DFT results

## Ni2GaSi3 [C2221]
r2SCAN results
permittivity at 633 nm (ε1): 8.4
permittivity at 633 nm (ε2): 19

## Zr4IrCu [P4/mmm]
r2SCAN results
permittivity at 633 nm (ε1): 1.6
permittivity at 633 nm (ε2): 26

## Pd4In3Sn [Im-3m]
r2SCAN results
permittivity at 633 nm (ε1): -10
permittivity at 633 nm (ε2): 14

## Ni4In [I4/m]
r2SCAN results
permittivity at 633 nm (ε1): -9.8
permittivity at 633 nm (ε2): 18

## Ta5B6 [Cmmm]
r2SCAN results
permittivity at 633 nm (ε1): -2.0
permittivity at 633 nm (ε2): 21

## Mg2Pd8Te [Immm]
r2SCAN results
permittivity at 633 nm (ε1): -5.6
permittivity at 633 nm (ε2): 17

## Hf2NbCo [P4/mmm]
r2SCAN results
permittivity at 633 nm (ε1): -3.8
permittivity at 633 nm (ε2): 24

## ErZn12 [I4/mmm]
r2SCAN results
permittivity at 633 nm (ε1): 3.3
permittivity at 633 nm (ε2): 34

## NiZn5 [P-62m]
r2SCAN results
permittivity at 633 nm (ε1): 1.5
permittivity at 633 nm (ε2): 14

## CaLa2In3 [P-3m1]
r2SCAN results
permittivity at 633 nm (ε1): -4.6
permittivity at 633 nm (ε2): 26

## VCu2 [I4/mmm]
r2SCAN results
permittivity at 633 nm (ε1): -1.0
permittivity at 633 nm (ε2): 19

## L21 Cu2MnSn
r2SCAN results
permittivity at 633 nm (ε1): -0.70
permittivity at 633 nm (ε2): 27

## Nb4GaC2 [R-3m]
r2SCAN results
permittivity at 633 nm (ε1): 9.4
permittivity at 633 nm (ε2): 26

## Zr2NiN [Cmcm]
r2SCAN results
permittivity at 633 nm (ε1): -2.8
permittivity at 633 nm (ε2): 19

## ZrNiRu2B [P4/mmm]
r2SCAN results
permittivity at 633 nm (ε1): 17
permittivity at 633 nm (ε2): 23

## molybdenum digermanide (MoGe2) [P6_222]
r2SCAN results
permittivity at 633 nm (ε1): 18
permittivity at 633 nm (ε2): 28